First-principles data

PBEsol gives a thin film exposing the (10-11) face of molybdenum(III) oxide (Mo2O3) (slab thickness of about 10 Å) an electron work function of 4.0 eV.
PBEsol predicts that a (11-20)-oriented surface of rhombohedral LuBiO2 (lutetium bismuth oxide) (space group No. 166) (6.8 Å thick film) (remark: doubtful) has an electron work function of 2.9 eV.